Calculated properties

Formula & Symmetry & System & Method & Remark & Result \\
\hline
Ta$_{2}$CaO$_{6}$ & C2/m, monoclinic & (0 1 0) surface, thickness t = 3.8 Å & r2SCAN meta-GGA & - & ionization potential 7.48 eV \\
Sn$_{3}$Pd$_{12}$Sc & P4/mmm, tetragonal & neutral Sc on the Pd site (ScPd) (site 3 of 5), 32-site supercell & r²SCAN-L & - & N(E) within ~0.4 eV of E$_{F}$ 0.400 states/eV per atom \\
WSSe & P$\bar{6}$m2, hexagonal & N replacing S (NS), 1 out of 8 & rev-vdW-DF2 & - & computed E$_{LUMO}$ − E$_{HOMO}$ 0.000 eV \\
GaInS$_{3}$ & Cmc2$_{1}$, orthorhombic & - & r²SCAN+D3(BJ) & - & onset of the high-absorption region (α ≥ 10/μm) 3.237 eV; power reflection coefficient at 589 nm 21.67 %; refractive index at a wavelength of 589 nm 2.742; optical constant k at λ = 589 nm 0.000; refractive index at a wavelength of 193 nm 2.662; optical constant k at λ = 193 nm 2.052 \\
YB & R-3m & Ga substituting for B, 1 in 14 & vdW-DF2 & - & N(E) within ~0.4 eV of E$_{F}$ 0.765 states/eV per atom \\
ordered Mg$_{0.2}$Cd$_{0.8}$O & I4/m, tetragonal & (0 0 1) surface, thickness t = 9.2 Å & DFT (PBEsol) & - & E$_{vac}$ − E$_{CBM}$ 4.63 eV \\
SrBa$_{2}$Cl$_{6}$ & Immm, orthorhombic & - & HISS & - & computed band gap 7.34 eV \\
ZrCa$_{2}$O$_{4}$ & Pbam, orthorhombic & (0 1 0) surface, thickness t = 19.6 Å & DFT-LDA & - & E$_{vac}$ − E$_{CBM}$ 1.77 eV \\
Ba$_{3}$SiCl$_{2}$ & Immm, orthorhombic & - & DFT-LDA & - & computed band gap 0.00 eV \\
Ni$_{2}$CoW & I4/mmm, tetragonal & - & PBEsol+DMFT & - & computed band gap 0.00 eV \\
Al$_{3}$TiZr$_{2}$ & P6$_{3}$/mmc, hexagonal & neutral Zr on the Ti site (ZrTi), 36-site supercell & DFT (PBEsol) & - & N(E) within ~0.4 eV of E$_{F}$ 0.928 states/eV per atom \\
MnMg$_{5}$S$_{6}$ & C2/m, monoclinic & Se replacing S (SeS) (site 1 of 2), Se doping level: 16.7% & r2SCAN meta-GGA & - & total magnetic moment per cell 5 μB; largest single-site spin moment (m$_{max}$) 4.493 μB \\
Al$_{6}$As$_{5}$Sb & P3m1, trigonal & neutral As-site vacancy (VAs) (site 2 of 5), 48-atom cell, chemical potentials of the pure elements & MACE-MPA-0 (machine-learned potential) & - & defect formation enthalpy ΔH$_{f}$ 3.27 eV \\
Ti$_{2}$Se$_{3}$ & R$\bar{3}$c, rhombohedral & (10$\bar{1}$1) surface, thickness t = 10.3 Å & DFT-LDA & - & work function φ 5.09 eV \\
Hf$_{4}$BN$_{2}$ & Cmcm, orthorhombic & S replacing N (SN), 1 out of 12 & HSE06 hybrid DFT & - & N(E) within ~0.4 eV of E$_{F}$ 0.260 states/eV per atom \\
Ni$_{5}$Ru$_{4}$V$_{4}$ & I4/m, tetragonal & - & DFT (PBEsol) & - & N(E) within ~0.4 eV of E$_{F}$ 0.985 states/eV per atom; polycrystalline shear modulus in the Voigt-Reuss-Hill approximation 98.48 GPa; E$_{VRH}$ 261.2 GPa; C$_{11}$ 346.2 GPa; C$_{12}$ 194.8 GPa; C$_{13}$ 212.3 GPa \\
Pt$_{2}$Te$_{3}$ & R$\bar{3}$c, rhombohedral & - & BEEF-vdW & - & N(E) within ~0.4 eV of E$_{F}$ 0.486 states/eV per atom \\
CoBa$_{2}$B$_{2}$O$_{6}$ & C2/m, monoclinic & (0 1 0) surface, thickness t = 7.9 Å & PBEsol+U & not the ground state & largest single-site spin moment (m$_{max}$) 2.742 μB \\
Sc2InN & P63/mmc & (10-10) surface, 8.4 Å film & r2SCAN meta-GGA & - & N(E) within ~0.2 eV of E$_{F}$ 0.769 states/eV per atom \\
TiTa$_{2}$HfSe$_{8}$ & Cm, monoclinic & freestanding sheet, 1-layer & mBEEF & - & work function φ 5.28 eV \\
hexagonal FeMnP & - & neutral P on the Fe site (PFe), 27-site supercell & r2SCAN meta-GGA & - & average outward displacement of the defect's nearest neighbors 0.191 Å; max. displacement of host atoms 0.247 Å \\
As$_{2}$OS$_{2}$ & P1, triclinic & - & HSE06+D3(BJ) & - & computed max. energy gap near E$_{F}$ 1.821 eV; computed E$_{LUMO}$ − E$_{HOMO}$ 1.821 eV \\
PtSnHfSe$_{6}$ & Cm, monoclinic & freestanding sheet, number of layers: 2 & DFT (PBEsol) & - & E$_{vac}$ − E$_{CBM}$ 4.80 eV \\
Zn$_{6}$CuZr$_{2}$ & P$\bar{3}$m1, trigonal & (0001) surface, thickness t = 11.0 Å & r2SCAN meta-GGA & - & N(E) within ~0.2 eV of E$_{F}$ 0.808 states/eV per atom \\